DFT results

TiCoSi4 (No. 38)
functional: PET-OMat-S (machine-learned potential)
shear modulus (VRH average): 44.38 GPa
modulus of elasticity (Hill average): 119.5 GPa

Ta5WC6 (No. 12)
functional: PET-OMat-S (machine-learned potential)
shear modulus (VRH average): 176.9 GPa
modulus of elasticity (Hill average): 449.8 GPa
νH: 0.272
longitudinal wave velocity of the polycrystalline aggregate: 6.242 km s⁻¹
vt (polycrystal): 3.495 km s⁻¹
Debye temperature ΘD from the average sound velocity: 519.4 K

BiFe2AlO6 (No. 146)
functional: MACE-MPA-0 (machine-learned potential)
shear modulus (VRH average): 60.48 GPa
modulus of elasticity (Hill average): 160.6 GPa
C11: 262.4 GPa
C12: 128.8 GPa
C13: 99.37 GPa
C33: 227.9 GPa

Ga4AsN3 (P-43m)
functional: PET-OMAD-S (machine-learned potential)
shear modulus (VRH average): 68.04 GPa
modulus of elasticity (Hill average): 174.3 GPa
C11: 193.8 GPa
C12: 102.1 GPa
C44: 88.62 GPa

HfSn2GeO8 (No. 6)
functional: r2SCAN+rVV10
shear modulus (VRH average): 46.52 GPa
modulus of elasticity (Hill average): 128.7 GPa
νH: 0.383
longitudinal wave velocity of the polycrystalline aggregate: 6.080 km s⁻¹
vt (polycrystal): 2.649 km s⁻¹

Sc3InAlN5 (Cm)
functional: SevenNet-l3i5+D3(BJ) (machine-learned potential)
shear modulus (VRH average): 117.8 GPa
modulus of elasticity (Hill average): 297.4 GPa
νH: 0.262
longitudinal wave velocity of the polycrystalline aggregate: 8.353 km s⁻¹
vt (polycrystal): 4.742 km s⁻¹
Debye temperature ΘD from the average sound velocity: 706.0 K

Cd5HgSe5Te (P3m1)
functional: PET-OMat-S (machine-learned potential)
shear modulus (VRH average): 14.55 GPa
modulus of elasticity (Hill average): 39.07 GPa
C11: 61.48 GPa
C12: 33.82 GPa
C13: 27.56 GPa
C33: 71.30 GPa

TaNbW2 (No. 47)
functional: PET-MAD-S 1.6 (machine-learned potential)
shear modulus (VRH average): 72.10 GPa
modulus of elasticity (Hill average): 191.3 GPa
νH: 0.326
longitudinal wave velocity of the polycrystalline aggregate: 4.211 km s⁻¹
vt (polycrystal): 2.139 km s⁻¹
Debye temperature ΘD from the average sound velocity: 278.1 K

Zn2Hg2SeTe3 (No. 6)
functional: SevenNet-0 (machine-learned potential)
shear modulus (VRH average): 11.67 GPa
modulus of elasticity (Hill average): 31.94 GPa

Al3P2As (No. 44), constrained to the Ga3P2As lattice
functional: GFN1-xTB (tight binding)
shear modulus (VRH average): 32.36 GPa
modulus of elasticity (Hill average): 79.60 GPa
νH: 0.230
longitudinal wave velocity of the polycrystalline aggregate: 5.923 km s⁻¹
vt (polycrystal): 3.507 km s⁻¹
Debye temperature ΘD from the average sound velocity: 407.2 K

W2MoCrC4 (Pmm2)
functional: MACE-MPA-0 (machine-learned potential)
shear modulus (VRH average): 185.6 GPa
modulus of elasticity (Hill average): 479.3 GPa

Al3As2Sb (No. 44)
functional: PET-OMAD-S (machine-learned potential)
shear modulus (VRH average): 34.17 GPa
modulus of elasticity (Hill average): 86.30 GPa
νH: 0.263
Vickers hardness HV from an empirical formula: 5.160 GPa
longitudinal wave velocity of the polycrystalline aggregate: 5.196 km s⁻¹
vt (polycrystal): 2.948 km s⁻¹

L12 NbZn3
functional: SevenNet-0 (machine-learned potential)
shear modulus (VRH average): 33.43 GPa
modulus of elasticity (Hill average): 92.53 GPa
C11: 177.1 GPa
C12: 111.0 GPa
C44: 33.69 GPa
νH: 0.384

SnSiO4 (Cmmm)
functional: GGA-PBE
shear modulus (VRH average): 124.4 GPa
modulus of elasticity (Hill average): 311.8 GPa

TaNbC (No. 11)
functional: PET-OMat-S (machine-learned potential)
shear modulus (VRH average): 99.52 GPa
modulus of elasticity (Hill average): 259.6 GPa
highest phonon frequency at q = 0 for the cell used in the calculation: 663.6 cm-1
E − E(Pm ordering): 1.403 meV per atom

V6AlIn (Pm-3)
functional: SevenNet-l3i5 (machine-learned potential)
shear modulus (VRH average): 26.16 GPa
modulus of elasticity (Hill average): 73.86 GPa
C11: 160.6 GPa
C12: 129.2 GPa
C44: 36.82 GPa
νH: 0.412

CaCdSi2O6 (No. 15)
functional: SevenNet-0 (machine-learned potential)
shear modulus (VRH average): 38.32 GPa
modulus of elasticity (Hill average): 100.8 GPa
νH: 0.315
longitudinal wave velocity of the polycrystalline aggregate: 5.969 km s⁻¹
vt (polycrystal): 3.100 km s⁻¹
Debye temperature ΘD from the average sound velocity: 442.9 K

TlRbAu2O4 (No. 38)
functional: MACE-MPA-0+D3(BJ) (machine-learned potential)
remark: doubtful: it relaxed to a cell whose proportions differ from the given one's by over 8%
shear modulus (VRH average): 14.09 GPa
modulus of elasticity (Hill average): 37.28 GPa
νH: 0.323
longitudinal wave velocity of the polycrystalline aggregate: 2.637 km s⁻¹
vt (polycrystal): 1.349 km s⁻¹
Debye temperature ΘD from the average sound velocity: 165.6 K

B2Al5As5Sb2 (No. 160)
functional: PET-OMAD-S (machine-learned potential)
shear modulus (VRH average): 41.23 GPa
modulus of elasticity (Hill average): 104.5 GPa

Ti4TaGa4Al (No. 12)
functional: SevenNet-l3i5 (machine-learned potential)
shear modulus (VRH average): 30.19 GPa
modulus of elasticity (Hill average): 83.38 GPa
νH: 0.381
longitudinal wave velocity of the polycrystalline aggregate: 4.720 km s⁻¹
vt (polycrystal): 2.070 km s⁻¹
Debye temperature ΘD from the average sound velocity: 276.2 K

TiPtS2Se2 (No. 10)
functional: PBE+D3(BJ)
shear modulus (VRH average): 23.79 GPa
modulus of elasticity (Hill average): 59.96 GPa
νH: 0.260

2H-SiGe
functional: Tersoff (force field)
shear modulus (VRH average): 56.95 GPa
modulus of elasticity (Hill average): 140.0 GPa
relative energy vs. the Pmc21 polymorph: 1.98 meV per atom

Hf2Ti2CrC5 (R-3m)
functional: PET-OMat-S (machine-learned potential)
shear modulus (VRH average): 151.6 GPa
modulus of elasticity (Hill average): 373.2 GPa
C11: 429.5 GPa
C12: 140.3 GPa
C13: 131.7 GPa
C33: 414.4 GPa

GeSi8C (No. 44)
functional: GFN1-xTB (tight binding)
shear modulus (VRH average): 50.99 GPa
modulus of elasticity (Hill average): 131.0 GPa
νH: 0.284
Vickers hardness HV from an empirical formula: 7.700 GPa
longitudinal wave velocity of the polycrystalline aggregate: 8.029 km s⁻¹